Calculated properties

formula; symmetry; system; functional; remark; result
SrPdPt₂O₆; #65; neutral Cu in an interstitial position, 30-site supercell; DFT (r2SCAN); -; calculated gap between filled and empty levels 0.000 eV
Cu3SbSe4; I-42m; In substituting for Sb, 1 in 4; DFT (PBEsol); -; density of states within about 0.4 eV of the Fermi level 0.427 states/eV per atom
Ti₂NbIn; #123; -; hybrid DFT (HSE06); doubtful: it includes the strain energy of another functional's geometry; energy of formation -0.2 eV/atom
TaSi2; P3212; Li substituting for Si, 1 in 18; MACE-MPA-0 (machine-learned potential); -; substitution energy 1.1 eV
InAlCl₆; #5; nanosheet, 2L; HISS; -; calculated band gap 6.1 eV
MgCrP₂O₇; #5; neutral O vacancy defect (site 4 of 4), 33-atom supercell, referenced to the pure elements; r2SCAN+rVV10; -; defect formation energy 4.6 eV
Sr₂Pd₄PAs₃; #115; -; DFT (r2SCAN); -; "lattice constant a 4.421 Å; lattice constant c 10.01 Å"
gold; -; W substitutional, sublattice concentration 1/27; PET-OMat-S (machine-learned potential); -; substitution energy 2.1 eV
plutonium(010) surface; #70; d_slab = 4.1 Å; DFT (r2SCAN); -; density of states within about 0.2 eV of the Fermi level 3.233 states/eV per atom
AgIn₂Te₃I(010) surface; #8; d_slab = 11.1 Å; AM05; -; electron affinity 4.1 eV
Cs₂MnSnTe₄; #2; Bi substituting for Mn, sublattice concentration 1/4; r2SCAN+rVV10; -; "net spin moment of the cell 14 μB; largest spin moment on one atom 4.522 μB"
CdMg3S3Se; Amm2; -; DFT (r2SCAN); -; "density 3.103 g/cm³; mean distance to the nearest neighbour 2.481 Å; lattice constant a 4.084 Å; lattice constant b 8.196 Å; lattice constant c 11.52 Å; mean distance from Mg to its 4 nearest neighbours 2.482 Å"
PtNi₃Si₄(010) surface; #11; d_slab = 5.1 Å; hybrid DFT (HSE06); -; work function 4.6 eV
Sc₅Co₂(001) surface; #15; d_slab = 12.6 Å; DFT (PBEsol); -; surface energy 1.5 J/m2
Ti3Sn; Pm-3m; Li substituting for Sn, 1 in 8; r2SCAN+D3(BJ); doubtful: it includes the strain energy of another functional's geometry; substitution energy 2.5 eV
Ag₆ZnGa; #123; Cd substituting for Ga, sublattice concentration 1/4; GAM; -; density of states within about 0.4 eV of the Fermi level 0.281 states/eV per atom